Simulation summary

Q: What does transition-state theory on r²SCAN+rVV10 give for the reaction Sn (adatom) + Ge (top layer) → Sn (top layer) + Ge (adatom) (an adatom's exchange into the top layer) on clean Si(001)-(2×1) with a top layer of Ge (in-plane supercell area 2.36 nm²) (remark: not checked against measurements; a spin crossing wasn't calculated; its electronic state is in doubt)?
A: The log10 of the rate constant of crossing the barrier in s⁻¹ (400 °C) is 5.1, the log10 of the rate constant of crossing the barrier in s⁻¹ (600 °C) is 6.9, the log10 of the rate constant of crossing the barrier in s⁻¹ (800 °C) is 8.0 and the log10 of the rate constant of crossing the barrier in s⁻¹ (1000 °C) is 8.8.

Q: What does DFT-r2SCAN give for interstitial Rh (Rhᵢ) diffusion in TiSi₂ in Fddd (lattice constants ordered as a < b < c) (remark: not checked against measurements)?
A: The migration barrier (in all three dimensions) is 1.05 eV and the solution energy at the highest saddle (against bulk Rh) is 2.47 eV.

Task: estimate the LAK on r²SCAN geometries result for an In atom (bonded to 5 O; 3.40 Å from the defect) at interstitial H (charge -1; as H on metal; nearest metals Zn at 1.7 Å, Ga at 1.8 Å, In at 2.6 Å, Ga at 3.2 Å and Zn at 3.2 Å) in amorphous In-Ga-Zn oxide (In:Ga:Zn = 3:1:2) (remark: such values missed their lab check, which had only other elements; a learned potential made the glass; usually not the lowest form at this charge).
Answer: quadrupole coupling C_Q of ¹¹⁵In -292 MHz

Task: estimate the r²SCAN+rVV10 result for one Xe atom in sp²-hybridized amorphous BN (passing through the bottleneck of one cell (ring of 9 B and 9 N), centred 1.52 Å from the nearest atom of the undeformed glass, tightest contact Xe to B at 2.63 Å) (remark: the glass is a bond-switching model; bonds of the glass change).
Answer: length of the hop over the barrier 8.1 Å, largest net move of an atom of the glass in the hop over the barrier 0.3 Å, barrier of that single hop from its shallower side (at coarser settings) 2.69 eV and barrier of that single hop from its deeper side (at coarser settings) 3.86 eV

Q: What does transition-state theory with Eckart tunneling on PBE0-D3(BJ)//ωB97X-D3(BJ) give for the gas-phase ligand exchange InF3 + BH3 → InHF2 + BH2F (remark: not checked against measurements; in ωB97M-V at 300 °C it's limited by collisions, so only an upper bound; overstated, as the saddle lies below the reactants)?
A: The log10 of the rate constant in cm³ molecule⁻¹ s⁻¹ (100 °C, high-pressure limit) is -9.2, the log10 of the rate constant in cm³ molecule⁻¹ s⁻¹ (200 °C, high-pressure limit) is -9.2, the log10 of the rate constant in cm³ molecule⁻¹ s⁻¹ (300 °C, high-pressure limit) is -9.1 and the log10 of the rate constant in cm³ molecule⁻¹ s⁻¹ (400 °C, high-pressure limit) is -9.1.

Q: What does harmonic transition-state theory on r²SCAN+rVV10//rev-vdW-DF2 give for the reaction cymene* + O* → cyclo[C(C(CH3)2)CHCHC(CH3)CHCH]* + OH* on Ru(0001) (cymene: p-cymene) (remark: the same calculation in rev-vdW-DF2 missed its lab check on barriers)?
A: The log10 of the forward rate constant in s⁻¹ (200 °C, per site at unit coverages) is -2.4, the log10 of the forward rate constant in s⁻¹ (300 °C, per site at unit coverages) is 0.4, the log10 of the forward rate constant in s⁻¹ (400 °C, per site at unit coverages) is 2.4 and the log10 of the backward rate constant in s⁻¹ (300 °C, per site at unit coverages) is 0.9.

Task: estimate the PBE0-D3(BJ) result for gaseous TiH(OEt)3.
Answer: Ti-H distance (centre to ligand) 1.703 Å, Ti-O distance (centre to ligand) 1.773 Å, intrinsic atomic orbital charge on the central Ti 1.33 e and Bader charge on the central Ti 2.19 e

Task: estimate the DD-RSH-CAM result for an In(Nb) center in ferroelectric NbLiO₃ in R3c.
Answer: distance from the In atom to its nearest neighbour, O (charge +1) 2.01 Å, displacement of the In atom from the lattice site (charge +1) 0.61 Å, distance from the In atom to its nearest neighbour, O (charge -1) 2.07 Å, displacement of the In atom from the lattice site (charge -1) 0.17 Å, distance from the In atom to its nearest neighbour, O (charge -2) 2.08 Å and displacement of the In atom from the lattice site (charge -2) 0.07 Å